Crystal	Space group	System	Theory	Ionisation energy [eV]
ordered LiTa0.5Nb0.5O3	Amm2, orthorhombic	(010) slab, film thickness 10.0 Å	GGA-PBE	7.51